{"formula": "O-vacancy defect close to the Al2O3 (amorphous)/SnO(001) heterointerface", "case": "layer: amorphous Al2O3, distance from interface 2: 3.8 Å, bonded atoms: 3 Al", "xc": "HISS", "remark": "one site in one model; one charge is only metastable; the same calculation in HSE06 missed its lab check", "ε(+1/0) − E_VBM, SnO [eV]": -0.09}